DFT results

With HISS, we obtain for Al$_{3}$Si$_{2}$Y$_{2}$(1 0 0) surface [C2/m, monoclinic] (14.9 Å film) a density of states within about 0.2 eV of the Fermi level of 0.332 states/eV per atom. Calculations on Pd$_{4}$Sc$_{5}$Zn(1 1 0) surface [P4/mmm, tetragonal] (4.6 Å film) with HSE06 yield a density of states within about 0.2 eV of the Fermi level of 0.572 states/eV per atom.